| formula | space group | method | remark | ΔE_f [eV atom⁻¹] | measured |
|---|---|---|---|---|---|
| LiCoNbO4 | #95 | DFT (r2SCAN) | doubtful: it includes the strain energy of another functional's geometry | -2.2 | - |
| GdCo2GeSi | I4mm | MACE-MPA-0 (machine-learned potential) | - | -0.7 | - |
| CsBa2AsCl2 | #187 | revTPSS | doubtful: it includes the strain energy of another functional's geometry | -1.8 | - |
| Rb2O6BrCl | #8 | WC | doubtful: it includes the strain energy of another functional's geometry | -0.7 | - |
| Sb5AlP6 | Pm | PET-OMat-S (machine-learned potential) | - | 0.0 | - |
| AuPb2Sn2 | #41 | DFT (PBE) | - | -0.1 | - |
| La2Y2N3F3 | Pm | DFT (PBE) | - | -2.5 | - |
| TiV2TaO8 | #6 | DFT (PBE) | - | -2.6 | - |
| GeC | Imm2 | rev-vdW-DF2 | - | 0.8 | - |
| LaSc2AlO6 | #155 | MACE-MPA-0 (machine-learned potential) | - | -3.3 | - |
| Na2LiScCl6 | #225 | MS2 | doubtful: it includes the strain energy of another functional's geometry | -2.0 | - |
| NbRu2IrO8 | #44 | DFT (PBEsol) | - | -1.4 | - |
| ZrPdGe2 | Pmc21 | DFT (PBEsol) | - | -0.5 | - |
| SnGe3I8 | #187 | DFT (LDA) | doubtful: it includes the strain energy of another functional's geometry | -0.6 | - |
| BN | F-43m | PET-OMat-S (machine-learned potential) | doubtful: it includes the strain energy of another functional's geometry | -1.3 | formation enthalpy = -266.8 kJ/mol (cubic (c-BN), 298 K, fluorine combustion calorimetry) |
| LuInTe2 | #140 | SevenNet-0 (machine-learned potential) | - | -0.8 | - |
| WMoN2 | #164 | SevenNet-0 (machine-learned potential) | - | -0.4 | - |
| RuRh2Co2 | #139 | DFT (PBEsol) | - | 0.1 | - |
| Mo2Ti2CN3 | #160 | PET-OMAD-S (machine-learned potential) | - | -1.0 | - |
| CrFeB8 | #10 | DFT (PBEsol) | - | -0.3 | - |
| CsBaI3 | #62 | DFT (PBEsol) | - | -1.9 | - |
| Au4PbSnP4 | #38 | r2SCAN+SOC | doubtful: it includes the strain energy of another functional's geometry | -0.2 | - |
| GaAl3N4 | Pmm2 | MACE-MPA-0 (machine-learned potential) | - | -1.1 | - |
| barium hexafluoroplatinate (BaPtF6) | #148 | DFT (PBE) | - | -2.4 | - |
| Ge2S3Se | #156 | rev-vdW-DF2 | - | -0.3 | - |
| TiV2Co20Si6 | #225 | DFT (PBE) | - | -0.2 | - |
| lanthanum yttrium oxide (LaYO3) | #156 | rSCAN | - | -3.8 | - |
| NbS2 | P63mc | PET-OMat-S (machine-learned potential) | doubtful: it includes the strain energy of another functional's geometry | -1.0 | NbS2 (phase not stated): formation enthalpy = -356 kJ/mol (298.15 K) |
| CaVCo3B | #191 | DFT (PBE) | - | -0.2 | - |
| BaSnS2 | #14 | r2SCAN+D3(BJ)-ATM | - | -1.6 | - |
| rock-salt ScN | Fm-3m | DFT (PBE) | - | -1.9 | formation enthalpy = -284.5 kJ/mol (single crystal, 298 K) |
| TiNb2TaSi4 | #25 | DFT (PBE) | doubtful: it includes the strain energy of another functional's geometry | -0.4 | - |